formula, space group, case, theory, computed smallest direct gap [eV]
AgSbF6 (silver hexafluoroantimonate), #148, -, HSE06, 4.116
In2AlP2As, #156, "(0001) biaxial strain, ε = -1.5%", M06, 2.193